Computed values

Task: estimate the SevenNet-0 (machine-learned potential) result for ordered Ta0.5Nb0.5Ru2Ni (I4/mmm).
Answer: ΔHf -0.14 eV per atom

Task: estimate the DFT-PBEsol result for rhombohedral nickel trifluoride (R-3c).
Answer: volume 10.7 Å³ per atom

Q: What does PBEsol+D3(BJ) give for MgCa2B2O6 (C2/m) (remark: doubtful)?
A: The harmonic average of the effective mass of holes over crystal directions is 1.445 m_0.

Q: What does OFR2 give for Mo2C (P-3m1)?
A: The DOS near EF (about ±0.2 eV) is 0.497 states/eV per atom and the ⟨vF⟩ is 6.125 10⁵ m/s.

Task: estimate the DFT-HSE06 result for K2GeBr4 (C2/m).
Answer: mass per unit volume 3.367 g/cm^3, average nearest-neighbor distance ⟨dNN⟩ 2.972 angstrom, cell parameter a 13.99 angstrom, b 4.240 angstrom, c-axis length 8.911 angstrom and lattice parameter β (conventional cell) 118.6 deg

Q: What does RS-DDH give for ordered Mg0.2Zn0.8S0.6Te0.4 (Imm2) (+2% uniaxial strain along [100], other dimensions held)?
A: The theoretical Eg (direct) is 2.256 eV.

Task: estimate the DFT-r2SCAN result for RbBC (P6_3/mmc).
Answer: mass per unit volume 4.653 g/cm^3, average nearest-neighbor distance ⟨dNN⟩ 2.101 angstrom, cell parameter a 2.926 angstrom, c-axis length 10.43 angstrom and average nearest-neighbor distance at the 18-coordinate Rb site 3.046 angstrom

Q: What does PET-OMat-S (machine-learned potential) give for Sn3AgBa (I4mm) (remark: without LO-TO splitting)?
A: The maximum zone-center phonon frequency (no LO-TO splitting) is 154 cm⁻¹.

Task: estimate the DFT-r2SCAN result for SnAg2CaSe4 (I-4) (remark: without LO-TO splitting).
Answer: maximum zone-center phonon frequency (no LO-TO splitting) 225 cm⁻¹

Q: What does DFT-r2SCAN give for ZnGeSb (P-3m1)?
A: The DOS near EF (about ±0.2 eV) is 0.171 states/eV per atom.

Task: estimate the DFT-HSE06 result for Cs2Pb2Br3Cl3 (Cm).
Answer: ΔHf -1.53 eV per atom

Task: estimate the DFT-PBEsol result for InGa2P3 (Cmc21) (-1.2% biaxial strain in the (100) plane) (remark: without LO-TO splitting).
Answer: maximum zone-center phonon frequency (no LO-TO splitting) 389 cm⁻¹

Task: estimate the DFT-r2SCAN result for AsNO (Cc).
Answer: volume 15.0 Å³ per atom

Task: estimate the DFT-r2SCAN result for Ag4La (I4/mmm).
Answer: volume 21.9 Å³ per atom

Q: What does DFT-r2SCAN give for InAuNiSn (P3m1) (+1.5% biaxial strain in the (11-20) plane) (remark: doubtful)?
A: The strain energy per atom is 3.314 meV atom⁻¹.

Task: estimate the DFT (LDA) result for WC-type molybdenum monocarbide (+2% biaxial strain in the (10-10) plane).
Answer: minimum optical phonon frequency ω_min at the Γ point (imaginary modes negative) 505.2 cm⁻¹

Task: estimate the r2SCAN+SOC result for HfWSi (Fmmm).
Answer: theoretical bandgap energy 0.00 eV

Q: What does DFT-r2SCAN give for Cd2Cs2SSe2 (C2/m)?
A: The volume is 33.9 Å³ per atom.

Q: What does PET-MAD-S 1.6 (machine-learned potential) give for InNb5 (P4/mmm)?
A: The ΔHf is -0.01 eV per atom.

Task: estimate the DFT (LDA) result for GaFe (Cmcm) (remark: not the ground state).
Answer: DOS near EF (about ±0.2 eV) 1.045 states/eV per atom, ⟨vF⟩ 2.268 10⁵ m/s, electron spin polarization in an energy window around EF -56.44 % and max. atomic spin moment ms 1.508 μB

Task: estimate the DFT-HSE06 result for SnAg2BeTe4 (I-42m).
Answer: minimum optical phonon frequency ω_min at the Γ point (imaginary modes negative) 42.26 cm⁻¹

Q: What does PBEsol+DMFT give for Mn2GeTe4 (I-42m)?
A: The largest long-lived d-shell local moment in the paramagnetic state is 4.679 μB and the maximum instantaneous local moment of a d shell is 4.716 μB.

Task: estimate the DFT-PBEsol result for BaSrZnAl (R3m).
Answer: volume 36.4 Å³ per atom

Task: estimate the r2SCAN+D3(BJ) result for Sb6S3Se2Te4 (Cm) (at 1.5 GPa) (remark: without LO-TO splitting).
Answer: maximum zone-center phonon frequency (no LO-TO splitting) 252 cm⁻¹

Q: What does DFT-PBEsol give for TaRu3Al2 (Cmmm)?
A: The speed of sound (longitudinal, polycrystalline) is 6.154 km/s, the shear sound speed (polycrystalline) is 3.374 km/s and the Debye temperature from elastic constants is 464.9 K.

Task: estimate the SCAN result for Ti5TaC4Si2 (P3m1) (remark: doubtful: it includes the strain energy of another functional's geometry).
Answer: ΔHf -0.90 eV per atom

Q: What does mBEEF give for ordered Al0.8Ga0.2 (I4/m)?
A: The ΔHf is 0.00 eV per atom.

Task: estimate the DFT-r2SCAN result for ZrWTa2C4 (Cmmm).
Answer: DOS near EF (about ±0.2 eV) 0.287 states/eV per atom

Task: estimate the DFT-r2SCAN result for WO3 (tungsten trioxide) (Pbcm).
Answer: cell parameter a 3.909 angstrom, b 7.667 angstrom, c-axis length 7.451 angstrom and mass per unit volume 6.897 g/cm^3
In the lab, WO3 (P21/c) shows a density of 7.16 g/cm³ (specific gravity).

Q: What does DFT-PBEsol give for ZrAl2BaO6 (P-3m1)?
A: The theoretical bandgap energy is 2.17 eV.

Task: estimate the revPBE0 result for Cu2CdSnTe4 (I-42m).
Answer: theoretical bandgap energy 1.38 eV

Q: What does DFT-HSE06 give for CaB2TiO6 (R-3c) (on the lattice of CaB2HfO6) (remark: without LO-TO splitting)?
A: The maximum zone-center phonon frequency (no LO-TO splitting) is 1201 cm⁻¹.